Relaxed structures from a DFT study of these cases:
- C on O's site with added H near the interface of amorphous Al2O3 on amorphous InGa3Zn2O8
- C on O's site near the interface of amorphous Al2O3 on amorphous InGa3Zn2O8

They can include metastable forms and reference structures, such as a clean host or a free molecule. Learned potentials proposed many of the starting structures, and made any amorphous part.

A periodic cell (Al52CGa30HIn10O157Zn20, charge +5), relaxed in r2SCAN:
271
Lattice="11 0 0 0 11 0 0 0 25.3497" pbc="T T T"
Ga 8.307 3.918 0.239
O 7.857 9.4 0.215
O 0.317 9.911 0.294
In 2.562 3.861 0.364
O 5.522 7.109 0.427
Zn 7.391 0.313 0.59
Zn 3.686 0.663 0.688
Ga 5.554 5.22 0.925
Ga 9.59 9.132 0.916
Ga 3.435 7.275 1.004
O 8.893 5.5 1.084
O 5.929 3.245 1.17
O 3.691 5.406 1.194
In 10.957 6.199 1.242
O 1.528 7.709 1.222
O 9.017 2.866 1.606
O 0.435 1.038 1.743
O 3.082 2.303 1.664
Zn 10.956 2.908 1.656
O 3.322 10.132 1.781
Zn 1.488 9.655 1.892
O 8.993 10.568 2.135
O 6.247 0.405 2.191
O 9.841 7.811 2.318
O 0.709 4.514 2.369
Ga 6.047 2.156 2.615
Zn 8.267 6.454 2.688
O 6.008 5.55 2.769
O 3.97 7.79 2.759
O 7.196 8.044 2.965
Ga 10.325 0.415 3.068
Zn 8.689 3.754 3.228
Ga 2.816 2.046 3.433
Ga 5.627 7.295 3.401
In 7.294 10.04 3.406
Ga 3.906 9.95 3.483
O 0.373 9.849 3.566
Zn 4.71 4.649 3.841
O 4.641 2.623 3.857
O 0.904 6.764 3.947
Ga 10.66 8.114 3.947
O 7.268 2.539 3.953
Ga 1.227 4.868 4.09
O 2.927 0.418 4.204
Zn 2.757 7.181 4.236
O 10.007 1.816 4.262
O 8.733 5.321 4.261
O 5.457 9.801 4.453
O 1.748 2.988 4.573
O 3.091 5.268 4.731
O 2.976 8.925 5.01
Zn 1.597 10.336 5.027
O 8.502 10.72 4.996
Ga 8.306 1.577 5.164
O 5.245 7.231 5.231
Ga 5.446 2.547 5.553
O 5.88 4.341 5.634
O 10.007 8.091 5.648
Zn 10.764 2.88 5.738
O 0.491 4.719 5.847
Ga 4.613 8.841 5.966
In 7.824 5.018 6.124
O 6.649 1.321 6.216
O 8.781 2.937 6.452
In 2.424 3.925 6.513
Zn 4.824 5.859 6.463
Zn 10.658 6.357 6.513
In 9.014 9.61 6.687
O 0.666 10.408 6.67
O 4.015 2.461 6.781
O 4.455 10.433 7.017
O 7.013 9.21 7.294
Ga 6.233 10.859 7.263
Zn 1.818 0.71 7.432
O 0.936 2.438 7.376
O 1.203 7.12 7.425
O 9.096 5.835 7.498
Ga 0.823 8.851 7.682
O 3.63 5.087 7.847
O 6.285 5.988 7.788
O 4.2 8.011 7.806
O 8.818 0.318 8.112
In 7.936 2.238 8.321
O 10.094 8.983 8.446
Ga 4.431 1.903 8.482
Zn 2.758 6.76 8.461
O 6.075 1.09 8.737
Ga 3.825 9.735 8.694
In 6.155 7.812 8.825
O 3.092 0.733 8.897
O 2.022 9.393 8.943
Ga 5.4 4.809 9.021
Ga 0.215 2.643 9.074
O 7.039 3.91 9.198
Zn 8.692 5.069 9.186
O 9.53 3.185 9.537
O 1.399 3.923 9.719
O 4.433 3.212 9.802
Ga 9.513 7.965 9.825
O 5.347 9.582 9.779
Ga 9.544 10.932 9.793
O 0.12 0.946 9.914
O 7.752 7.575 10.132
O 5 6.204 10.214
Zn 1.736 10.95 10.209
O 9.971 6.272 10.375
Zn 6.449 10.983 10.401
O 8.148 0.844 10.737
Ga 2.815 3.235 10.66
O 2.077 6.845 10.651
O 9.922 9.471 10.987
In 0.586 5.296 11.182
O 2.81 9.831 11.336
Ga 3.706 6.219 11.45
O 2.391 1.687 11.546
H 5.059 1.729 11.617
In 9.046 2.605 11.634
Zn 8.187 6.522 11.737
Ga 2.063 8.323 11.9
O 3.018 4.55 11.994
O 5.231 0.916 12.124
O 0.007 3.407 12.126
O 8.422 4.694 12.142
Zn 3.387 0.159 12.542
O 5.804 4.801 12.478
Ga 0.898 1.599 12.73
O 3.528 7.473 12.803
Ga 9.894 9.179 12.826
C 5.274 3.912 12.934
O 10.094 1.146 13.002
O 8.344 8.078 12.989
O 0.575 8.301 13.027
O 7.503 2.594 13.315
O 0.564 5.68 13.281
O 1.742 0.094 13.58
Ga 6.363 1.233 13.626
Zn 3.276 3.692 13.72
Al 8.137 4.224 13.801
Al 0.261 4.075 13.899
O 1.542 2.792 14.022
O 6.691 10.525 14.219
Ga 7.188 8.751 14.263
Al 0.621 7.065 14.352
O 9.755 9.94 14.496
O 9.658 3.914 14.565
Al 3.776 7.527 14.59
O 7.471 5.592 14.712
Ga 9.769 0.801 14.812
O 4.191 5.73 14.921
O 5.738 7.69 14.929
O 3.395 9.303 15.06
O 2.122 6.897 15.213
Al 2.034 10.525 15.213
O 5.534 1.564 15.277
O 10.233 7.324 15.41
Al 5.842 5.828 15.561
O 3.286 3.495 15.664
O 0.887 4.367 15.779
O 10.757 1.945 15.94
Al 1.579 2.543 15.93
Al 2.598 5.273 15.901
Al 8.62 6.59 15.86
O 8.354 0.481 15.995
O 8.075 8.38 15.966
Al 6.551 0.259 16.074
O 2.432 0.995 16.109
Al 10.031 9.024 16.086
O 0.737 9.685 16.088
Al 4.763 2.779 16.376
Al 9.964 3.675 16.371
O 5.831 4.201 16.475
O 5.742 9.836 16.646
O 8.224 3.016 16.652
Al 4.078 9.363 16.713
O 9.119 5.248 16.862
O 6.881 6.403 17.023
Al 6.369 8.181 16.955
O 4.387 7.693 17.181
Al 7.436 4.474 17.265
Al 8.347 1.499 17.461
O 2.813 5.398 17.64
O 2.957 10.169 17.672
O 6.685 1.068 17.754
O 1.637 2.682 17.839
O 4.305 1.983 17.894
Al 1.228 9.602 17.852
Al 2.728 0.982 18.089
O 10.286 9.11 18.066
O 10.221 3.399 18.175
O 1.556 7.894 18.203
Al 3.126 7.05 18.306
O 0.949 0.266 18.498
Al 1.569 4.398 18.491
O 9.482 0.879 18.584
Al 0.025 1.874 18.616
O 0.311 5.61 18.572
O 6.965 8.433 18.575
Al 9.628 4.986 18.95
O 7.647 4.79 18.995
Al 7.442 6.758 19.024
O 9.187 6.815 19.009
Al 10.941 7.329 18.962
Al 5.59 1.604 19.07
Al 9.605 10.278 19.363
O 4.722 9.151 19.739
Al 6.426 9.655 19.821
O 3.056 0.699 19.903
O 3.599 6.729 19.951
O 6.252 2.863 20.139
O 6.113 6.372 20.119
O 2.095 4.223 20.181
O 8.138 10.048 20.222
O 5.988 0.415 20.297
O 0.561 1.933 20.29
Al 1.227 0.181 20.427
O 1.984 9.499 20.444
Al 6.283 4.628 20.548
O 9.913 4.703 20.681
O 0.274 7.356 20.698
Al 3.645 10.146 20.741
O 10.594 10.399 20.77
Al 5.02 7.643 20.904
Al 3.103 5.443 21.004
Al 1.445 2.983 21.308
O 4.549 4.495 21.407
O 6.465 8.699 21.43
Al 6.811 1.647 21.503
Al 0.173 5.753 21.61
Al 1.748 8.086 21.574
O 3.608 8.432 21.931
Al 7.848 9.637 21.935
O 8.445 2.367 21.952
O 7.327 4.877 22.016
O 1.936 6.242 22.045
Al 8.986 4.205 22.116
O 1.236 0.333 22.241
O 2.798 2.445 22.33
O 0.544 3.987 22.41
O 4.084 10.951 22.416
Al 4.3 3.277 22.646
Al 10.8 10.222 22.572
O 7.152 0.125 22.695
O 5.768 2.339 22.807
O 5.175 6.667 22.813
O 9.278 9.079 22.767
O 9.893 5.949 22.859
Al 2.66 0.798 23.043
O 0.902 8.805 23.058
Al 6.637 5.847 23.332
Al 4.267 8.02 23.504
Al 5.515 10.867 23.469
Al 8.869 1.759 23.574
Al 9.369 7.463 23.559
O 10.175 0.582 23.882
O 9.382 3.6 23.945
O 7.652 7.171 23.953
Al 0.14 4.011 24.089
O 5.501 9.194 24.087
O 4.206 3.505 24.398
O 2.253 0.539 24.705
Al 5.84 2.611 24.725
O 6.673 4.641 24.71
O 2.963 7.975 24.657
O 7.636 1.968 24.849
Al 1.133 8.382 24.799
O 5.287 0.857 24.929
O 0.999 5.205 25.024
O 10.345 7.713 25.019
Al 6.671 8.229 25.019
O 0.685 2.638 25.08
Al 0.549 0.766 25.235

A periodic cell (Al52CGa30HIn10O157Zn20, charge +5), relaxed in r2SCAN:
271
Lattice="11 0 0 0 11 0 0 0 25.3497" pbc="T T T"
Ga 8.306 3.864 0.169
O 7.808 9.377 0.211
In 2.551 3.81 0.298
O 0.313 9.877 0.282
O 5.507 7.057 0.431
Zn 7.404 0.328 0.664
Zn 3.673 0.65 0.738
Ga 5.624 5.204 0.922
Ga 9.557 9.133 0.867
O 8.84 5.458 1.024
O 5.896 3.235 1.148
Ga 3.436 7.233 1.053
In 10.899 6.195 1.216
O 1.516 7.677 1.239
O 3.695 5.308 1.291
O 9.056 2.782 1.478
Zn 0.002 2.884 1.588
O 0.421 1.011 1.698
O 3.039 2.315 1.71
Zn 1.473 9.621 1.889
O 3.287 10.18 1.922
O 8.927 10.566 2.089
O 6.245 0.467 2.281
O 9.76 7.821 2.26
O 0.577 4.525 2.356
Zn 8.185 6.447 2.581
Ga 6.028 2.238 2.656
O 5.938 5.486 2.822
O 3.952 7.702 2.805
Ga 10.261 0.43 3.001
Zn 8.832 3.689 3.094
O 7.13 7.979 3.079
Zn 4.166 4.701 3.238
In 7.236 9.994 3.435
Ga 2.765 2.047 3.489
O 0.301 9.864 3.516
Ga 5.574 7.196 3.569
Ga 3.87 10.003 3.62
O 4.587 2.773 3.845
O 7.272 2.724 3.933
Ga 10.521 8.153 3.909
O 8.882 5.309 4.05
O 0.772 6.825 3.959
O 9.941 1.863 4.144
Ga 1.011 4.918 4.079
Zn 2.647 7.193 4.258
O 2.907 0.476 4.388
O 1.615 2.985 4.549
O 2.892 5.264 4.55
O 5.426 9.722 4.529
O 8.519 10.742 4.933
O 2.936 8.921 5.026
Zn 1.471 10.259 4.991
Ga 8.236 1.584 5.067
O 5.172 7.136 5.392
Ga 5.415 2.702 5.523
O 9.923 8.215 5.62
Zn 10.84 2.732 5.708
O 0.319 4.744 5.828
In 8.04 4.86 5.85
O 6.524 1.283 5.969
Ga 4.544 8.789 6.057
O 6.099 4.252 6.167
O 8.822 2.857 6.38
In 2.317 4.059 6.435
Zn 10.654 6.505 6.486
O 3.918 2.48 6.706
Zn 4.968 5.76 6.733
In 8.97 9.699 6.711
O 0.884 10.618 6.728
Zn 2.418 0.866 6.997
O 4.31 10.515 7
O 6.936 9.351 7.22
Ga 6.098 10.988 7.186
O 1.079 2.415 7.288
O 8.955 5.976 7.284
O 1.147 7.343 7.372
O 3.37 5.247 7.691
Ga 0.844 9.081 7.734
O 4.228 8.13 7.91
O 8.887 0.381 8.086
In 8.043 2.298 8.275
O 6.108 6.066 8.295
Ga 4.47 2.159 8.45
Zn 2.688 6.886 8.414
O 10.097 9.108 8.493
O 6.12 1.32 8.598
In 6.258 8.058 8.814
Ga 3.839 9.865 8.779
O 3.2 0.916 8.933
Ga 0.401 2.577 8.986
Zn 8.976 5.226 8.993
O 2.057 9.453 9.038
O 9.747 3.31 9.226
O 7.403 3.941 9.604
Ga 5.822 4.9 9.637
O 4.526 3.485 9.737
O 1.483 3.9 9.742
O 5.455 9.828 9.713
Ga 9.57 0.016 9.801
Ga 9.611 8.014 9.893
O 0.162 0.999 10.011
O 10.233 6.308 10.137
O 7.848 7.591 10.065
Zn 1.837 0.07 10.191
Zn 6.307 0.387 10.494
O 8.2 1.107 10.608
Ga 2.936 3.294 10.66
O 2.316 6.878 10.676
O 9.866 9.542 11.04
In 0.728 5.328 11.142
O 5.529 6.094 11.066
In 8.79 3.098 11.194
O 2.915 9.909 11.34
O 2.451 1.779 11.565
Ga 3.832 6.238 11.69
Zn 7.565 6.599 11.717
Ga 2.157 8.403 11.905
O 3.003 4.587 12.036
O 10.828 3.336 12.102
O 5.337 0.928 12.17
O 5.808 3.744 12.203
O 8.313 4.887 12.209
Zn 3.539 0.267 12.509
Ga 0.88 1.615 12.635
C 5.014 3.23 12.82
Ga 9.848 9.08 12.836
O 3.528 7.556 12.93
O 8.245 8.042 12.972
O 0.584 8.264 12.971
H 9.359 1.605 13.068
O 10.13 1.015 13.224
O 0.58 5.627 13.235
O 7.794 2.455 13.323
O 1.748 0.111 13.492
Ga 6.475 1.17 13.579
Zn 3.222 3.527 13.698
Al 0.193 4.04 13.841
Al 8.147 4.176 13.802
O 1.449 2.77 14.005
Al 0.637 7.022 14.301
Ga 7.198 8.726 14.313
O 6.806 10.505 14.313
O 9.7 9.815 14.518
O 9.655 3.965 14.627
Al 3.765 7.524 14.713
O 7.445 5.51 14.758
O 4.19 5.715 14.956
O 5.755 7.669 15.004
Ga 9.895 0.606 15.067
O 3.361 9.305 15.103
Al 2.025 10.528 15.13
O 2.094 6.856 15.228
O 5.643 1.563 15.264
O 10.244 7.253 15.372
O 3.279 3.449 15.65
Al 5.83 5.76 15.595
O 0.882 4.319 15.827
Al 8.632 6.517 15.83
Al 1.585 2.515 15.939
Al 2.591 5.222 15.896
O 10.776 1.915 16.038
O 8.094 8.286 16.004
Al 6.586 0.218 16.083
O 2.436 0.965 16.056
Al 9.999 8.927 16.108
O 0.676 9.754 16.057
O 8.421 0.359 16.155
Al 4.771 2.72 16.347
Al 10.011 3.682 16.41
O 5.84 4.131 16.5
Al 4.056 9.392 16.746
O 5.73 9.816 16.659
O 8.303 2.987 16.775
O 9.111 5.24 16.92
Al 6.329 8.133 16.933
O 6.822 6.348 17.076
O 4.301 7.687 17.142
Al 7.43 4.439 17.301
Al 8.326 1.457 17.544
O 2.736 5.366 17.636
O 2.939 10.19 17.708
O 6.669 1.03 17.779
O 1.681 2.614 17.845
Al 1.211 9.628 17.816
O 4.304 1.934 17.868
Al 2.722 0.987 18.104
O 10.257 9.114 18.063
O 10.417 3.49 18.211
O 1.517 7.935 18.198
Al 3.047 7.021 18.271
Al 1.414 4.369 18.441
O 0.919 0.243 18.523
Al 0.053 1.866 18.628
O 0.281 5.707 18.594
O 6.913 8.415 18.56
O 9.482 0.941 18.683
O 7.645 4.769 19.028
Al 9.617 5.046 18.958
Al 7.396 6.749 19.012
Al 10.898 7.391 18.996
Al 5.558 1.576 19.072
O 9.138 6.849 19.059
Al 9.601 10.295 19.378
O 4.7 9.145 19.737
Al 6.408 9.636 19.808
O 3.047 0.706 19.919
O 3.564 6.728 19.912
O 6.227 2.836 20.133
O 2.029 4.212 20.134
O 6.077 6.349 20.116
O 8.122 10.036 20.211
O 5.956 0.389 20.306
O 0.555 1.901 20.313
Al 1.216 0.162 20.452
Al 6.269 4.606 20.526
O 1.989 9.499 20.486
O 9.902 4.696 20.677
O 0.244 7.376 20.731
Al 3.645 10.155 20.741
O 10.585 10.367 20.788
Al 3.069 5.416 20.933
Al 4.984 7.632 20.869
Al 1.447 2.975 21.291
O 4.515 4.473 21.363
O 6.448 8.671 21.418
Al 6.778 1.617 21.496
Al 0.166 5.739 21.598
Al 1.75 8.066 21.578
O 8.421 2.319 21.928
O 3.607 8.383 21.939
Al 7.832 9.608 21.924
O 7.319 4.84 21.997
O 1.932 6.217 22.014
Al 8.97 4.149 22.084
O 1.219 0.309 22.275
O 2.786 2.425 22.329
O 0.55 3.979 22.391
O 4.075 10.925 22.427
Al 4.285 3.271 22.618
Al 10.794 10.18 22.581
O 7.135 0.093 22.703
O 5.744 2.32 22.801
O 5.164 6.607 22.843
O 9.263 9.046 22.762
O 9.904 5.908 22.879
Al 2.655 0.78 23.054
O 0.909 8.774 23.074
Al 6.639 5.811 23.312
Al 8.834 1.695 23.549
Al 9.36 7.428 23.543
Al 4.252 7.956 23.506
Al 5.499 10.827 23.49
O 10.149 0.536 23.887
O 9.377 3.546 23.899
O 7.643 7.139 23.946
Al 0.123 4.009 24.055
O 5.466 9.151 24.095
O 4.195 3.502 24.377
O 2.267 0.515 24.727
Al 5.817 2.578 24.709
O 6.672 4.603 24.683
O 2.965 7.902 24.689
O 7.601 1.933 24.823
Al 1.132 8.34 24.803
O 5.254 0.831 24.945
O 0.704 2.616 25.021
O 0.991 5.179 25.027
O 10.333 7.689 25.004
Al 6.648 8.191 25.004
Al 0.543 0.732 25.205

A periodic cell (Al52CGa30HIn10O157Zn20, charge +5), relaxed in r2SCAN:
271
Lattice="11 0 0 0 11 0 0 0 25.3497" pbc="T T T"
O 7.895 9.376 0.24
Ga 8.366 3.915 0.295
O 0.352 9.933 0.344
In 2.6 3.9 0.385
Zn 7.451 0.286 0.585
Zn 3.691 0.659 0.695
O 5.652 7.178 0.695
Ga 5.604 5.237 0.943
Ga 9.628 9.128 0.942
O 8.956 5.5 1.117
Ga 3.466 7.319 1.073
O 5.914 3.201 1.188
O 3.741 5.443 1.227
In 10.99 6.218 1.197
O 1.556 7.731 1.248
O 3.065 2.306 1.656
O 9.025 2.84 1.655
Zn 10.983 2.955 1.694
O 0.442 1.074 1.786
Zn 1.521 9.666 1.948
O 3.342 10.19 1.879
O 6.265 0.352 2.155
O 9.016 10.554 2.166
O 9.889 7.797 2.334
O 0.752 4.584 2.365
Ga 6.013 2.089 2.598
Zn 8.335 6.413 2.75
O 6.054 5.508 2.804
O 3.986 7.851 2.832
Ga 10.335 0.423 3.095
O 7.284 8.005 3.185
Zn 8.661 3.615 3.324
Ga 2.793 2.051 3.424
Ga 5.657 7.267 3.355
In 7.301 10.036 3.417
O 0.397 9.865 3.614
Ga 3.913 10.001 3.596
O 4.631 2.608 3.819
Zn 4.696 4.61 3.785
O 1.043 6.862 4.034
Ga 10.713 8.118 3.956
O 7.178 2.387 4.056
Ga 1.289 4.964 4.079
O 2.883 0.459 4.266
O 9.926 1.831 4.269
O 8.765 5.218 4.29
Zn 2.892 7.27 4.428
O 1.712 3.044 4.506
O 5.487 9.976 4.556
O 3.151 5.277 4.762
O 8.499 10.683 5.033
Zn 1.605 10.365 5.126
O 5.199 7.282 5.205
O 3.09 9.037 5.209
Ga 8.297 1.51 5.297
Ga 5.585 2.531 5.465
Zn 10.718 2.985 5.642
O 5.939 4.343 5.602
O 9.937 7.963 5.609
O 0.536 4.778 5.835
Ga 4.855 8.938 6.059
In 7.837 5.057 6.158
Zn 4.805 5.819 6.341
O 6.664 1.328 6.432
O 8.781 2.928 6.509
In 2.423 3.841 6.466
O 4.064 2.505 6.595
Zn 10.68 6.344 6.558
In 8.91 9.442 6.623
O 0.355 10.349 6.565
O 6.768 9.101 7.124
O 0.79 2.469 7.262
O 4.501 10.668 7.396
Zn 1.321 0.652 7.633
O 9.113 5.84 7.551
O 1.156 7.181 7.568
O 6.26 6.043 7.689
Ga 0.747 8.903 7.667
Ga 6.443 10.857 7.662
O 3.631 5.068 7.796
O 4.178 8.06 7.874
Ga 4.287 1.47 8.045
O 8.387 0.137 8.152
In 7.808 2.32 8.351
Zn 2.767 6.695 8.436
O 10.002 8.99 8.45
O 2.014 9.897 8.602
O 5.935 1.262 8.94
Ga 5.363 4.879 8.905
In 6.159 7.77 8.876
Ga 3.834 9.599 8.879
O 2.742 1.471 9.003
Ga 0.086 2.728 8.958
O 6.992 4.021 9.224
Zn 8.647 5.148 9.268
O 9.435 3.203 9.537
O 10.992 0.881 9.567
O 1.333 3.913 9.633
O 4.49 3.357 9.794
O 5.488 9.627 9.77
Ga 9.392 10.898 9.768
Ga 9.541 7.926 9.855
O 4.943 6.252 10.137
O 7.793 7.407 10.09
Zn 1.689 0.108 10.216
H 5.203 2.807 10.15
Ga 2.748 2.974 10.361
O 10.031 6.268 10.46
O 2.083 6.861 10.589
Zn 6.239 0.207 10.654
O 8.117 0.896 10.737
O 9.885 9.477 10.977
O 2.838 9.777 11.075
In 0.664 5.222 11.182
Ga 3.667 6.128 11.403
O 2.259 1.618 11.528
In 9.008 2.592 11.66
O 2.914 4.45 11.831
Zn 8.253 6.492 11.81
Ga 2.093 8.318 11.858
O 10.957 3.362 12.123
O 5.173 0.882 12.154
O 8.38 4.652 12.165
Zn 3.452 0.118 12.419
O 5.751 4.663 12.353
Ga 0.864 1.512 12.763
O 3.53 7.435 12.753
Ga 9.905 9.19 12.822
C 5.199 3.837 12.893
O 10.075 1.075 13.01
O 8.363 8.075 12.98
O 0.594 8.29 12.979
O 0.551 5.639 13.271
O 7.493 2.534 13.371
O 1.791 10.965 13.458
Ga 6.262 1.189 13.578
Zn 3.213 3.558 13.554
Al 8.1 4.169 13.821
Al 0.218 4.035 13.881
O 1.493 2.73 14.004
Al 0.63 7.044 14.31
Ga 7.203 8.748 14.261
O 6.753 10.518 14.251
O 9.744 9.926 14.499
O 9.628 3.877 14.591
Al 3.794 7.497 14.557
O 7.489 5.578 14.707
Ga 9.736 0.791 14.832
O 4.22 5.723 14.901
O 5.762 7.675 14.911
O 3.414 9.263 15.027
Al 2.062 10.481 15.127
O 2.132 6.863 15.16
O 5.552 1.541 15.288
O 10.246 7.309 15.376
Al 5.859 5.815 15.545
O 3.292 3.47 15.552
O 0.876 4.327 15.748
Al 2.614 5.223 15.823
Al 8.638 6.574 15.842
Al 1.586 2.51 15.889
O 8.364 0.469 16.04
O 2.437 0.961 16.008
O 10.752 1.923 15.96
O 8.093 8.353 15.967
O 0.753 9.669 16.026
Al 6.56 0.234 16.056
Al 10.035 9.005 16.069
Al 4.766 2.785 16.311
Al 10.001 3.677 16.39
O 5.868 4.179 16.449
O 5.749 9.808 16.629
Al 4.084 9.346 16.686
O 8.298 3.022 16.824
O 9.137 5.26 16.887
Al 6.379 8.16 16.935
O 6.874 6.388 17.023
O 4.36 7.67 17.144
Al 7.439 4.492 17.302
Al 8.325 1.456 17.508
O 2.726 5.355 17.567
O 2.981 10.2 17.629
O 6.683 0.99 17.801
O 4.333 2.005 17.837
O 1.696 2.623 17.776
Al 1.246 9.64 17.769
Al 2.754 1.013 18.023
O 10.278 9.153 18.031
O 10.466 3.518 18.182
Al 3.051 7.004 18.197
O 1.554 7.966 18.199
Al 1.416 4.372 18.42
O 0.97 0.247 18.493
O 9.518 0.941 18.614
Al 0.083 1.871 18.583
O 0.313 5.74 18.58
O 6.945 8.434 18.568
Al 9.649 5.081 18.938
O 7.666 4.84 19.024
O 9.179 6.892 19.049
Al 10.939 7.427 18.988
Al 5.57 1.631 19.064
Al 7.44 6.781 19.064
Al 9.631 10.317 19.361
O 4.718 9.227 19.669
O 3.084 0.808 19.839
O 3.583 6.723 19.824
Al 6.443 9.703 19.779
O 6.271 2.871 20.141
O 2.049 4.22 20.111
O 6.092 6.386 20.147
O 8.138 10.121 20.207
O 5.885 0.424 20.319
O 0.586 1.926 20.262
Al 1.257 0.189 20.428
Al 6.282 4.643 20.587
O 2.136 9.581 20.566
O 9.924 4.747 20.659
O 0.305 7.444 20.717
Al 4.954 7.723 20.686
Al 3.761 10.355 20.654
O 10.646 10.361 20.751
Al 3.083 5.443 20.898
Al 1.457 2.988 21.286
O 4.537 4.539 21.38
O 6.455 8.689 21.36
Al 6.799 1.663 21.539
Al 0.184 5.794 21.579
Al 1.828 8.106 21.592
O 3.712 8.18 21.94
Al 7.831 9.63 21.916
O 8.463 2.358 21.974
O 7.363 4.874 22.038
O 1.936 6.212 21.986
Al 9.037 4.203 22.11
O 1.218 0.41 22.241
O 2.825 2.478 22.326
O 0.502 3.952 22.388
O 4.07 10.92 22.412
Al 10.828 10.235 22.571
O 7.098 0.104 22.668
Al 4.306 3.36 22.676
O 9.284 9.093 22.742
O 5.783 2.417 22.817
O 9.928 5.968 22.853
Al 2.664 0.822 23.047
O 0.963 8.841 23.077
O 5.16 6.398 23.335
Al 6.735 5.776 23.432
Al 4.316 7.88 23.541
Al 5.497 10.788 23.48
Al 8.911 1.783 23.603
Al 9.41 7.484 23.555
O 10.191 0.578 23.91
O 9.405 3.608 23.974
O 7.715 7.153 23.989
Al 0.175 4.005 24.083
O 5.539 9.116 24.073
O 4.226 3.504 24.435
O 2.26 0.543 24.709
Al 5.853 2.581 24.739
O 3.019 8.022 24.712
O 6.769 4.603 24.809
Al 1.19 8.43 24.824
O 5.27 0.83 24.898
O 7.655 1.927 24.858
O 1.048 5.211 24.994
O 10.395 7.744 25.011
O 0.689 2.651 25.113
Al 6.708 8.193 25.052
Al 0.565 0.784 25.269
